Calculated properties

CsBr in P63/mmc | r2SCAN | formation enthalpy: -2.06 eV atom⁻¹; vs experiment: CsBr (Pm-3m): formation enthalpy -406 kJ/mol (298 K)
CaSiO3 in Pm-3m, on the lattice of PbSiO3 | PBE | bulk modulus: 126 GPa; vs experiment: CaSiO3 (perovskite, Pm-3m): bulk modulus 246 GPa (298 K, extrapolated to zero pressure (unquenchable phase), K0' fixed at 4, XRD compression)